Simulation summary

r2SCAN+rVV10 on r2SCAN geometries gives one impact of a neutral 6.8 eV Xe atom on pristine Pt(111) (snapshot at maximum force on the projectile, 45° off normal, 0 K slab, initial line of flight 1.69 and 0.41 Å from two outermost-layer Pt atoms) (remark: not checked against measurements; one trajectory, not a mean) a potential energy relative to the slab at rest and the projectile at infinity of 1.81 eV. PBEsol on r2SCAN geometries gives one impact of a neutral 25 eV Ar atom on Si(100)-(2×1), with one Br on each dimer atom (incident along the normal, aimed at a point 0.1 Å from the highest Si atom, on a line that passes 0.77 Å from Br 2.1 Å above the top and 0.10 Å from Si at the top, slab at 0 K, at the moment of the greatest force on the projectile) (remark: not checked against measurements; one trajectory, not a mean) a potential energy relative to the slab at rest and the projectile at infinity of 13.66 eV. RPBE on r2SCAN geometries predicts that one impact of a neutral 25 eV Ar atom on adsorbate-free monoclinic HfO2(-111) (incident along the normal, on a line that passes 0.80 Å from O 1.2 Å below the top and 1.59 Å from Hf 1.2 Å below the top, slab at 0 K, at the moment of the greatest force on the projectile) (remark: not checked against measurements; one trajectory, not a mean) has a potential energy relative to the slab at rest and the projectile at infinity of 13.90 eV. PBEsol on r2SCAN geometries predicts that one impact of a neutral 25 eV Ar atom on rearranged form of amorphous SiO2 with F (incident along the normal, on a line that passes 0.56 Å from F 1.4 Å below the top and 0.92 Å from Si 2.3 Å below the top, slab at 0 K, at the moment of the greatest force on the projectile) (remark: not checked against measurements; one trajectory, not a mean; a learned potential made the glass) has a potential energy relative to the slab at rest and the projectile at infinity of 8.06 eV. PBEsol on r2SCAN geometries predicts that one impact of a neutral 15 eV Ar atom on pristine W(110) (normal incidence, aimed 0.1 Å from the topmost W atom, impact parameters 0.10 Å to top-layer W and 1.48 Å to W lying 2.1 Å below the top, slab temperature 0 K, at maximum force on the projectile) (remark: not checked against measurements; one trajectory, not a mean) has a potential energy relative to the slab at rest and the projectile at infinity of 12.28 eV. PBEsol on r2SCAN geometries predicts that one impact of a neutral 5 eV Ar atom on graphite(0001) (incident at 60° from the normal, on a line that passes 1.38 Å from C at the top and 1.31 Å from C at the top, slab at 0 K, at the moment of the greatest force on the projectile) (remark: not checked against measurements; one trajectory, not a mean) has a potential energy relative to the slab at rest and the projectile at infinity of 0.88 eV. PBEsol on r2SCAN geometries gives one impact of a neutral 50 eV Ar atom on rearranged amorphous Si3N4 with NH2 and NH groups (incident along the normal, on a line that passes 1.12 Å from N 4.2 Å below the top and 0.41 Å from Si 5.2 Å below the top, slab at 0 K, at the moment of the greatest force on the projectile) (remark: not checked against measurements; one trajectory, not a mean; a learned potential made the glass) a potential energy relative to the slab at rest and the projectile at infinity of 19.16 eV. r²SCAN predicts that one impact of a neutral 5 eV Cl atom on monolayer MoS2 (incident along the normal, aimed at a point 0.1 Å from the highest Mo atom, on a line that passes 1.77 Å from S at the top and 1.80 Å from S at the top, slab at 0 K, at the moment of the greatest force on the projectile) (remark: not checked against measurements; one trajectory, not a mean) has a potential energy relative to the slab at rest and the projectile at infinity of 3.64 eV.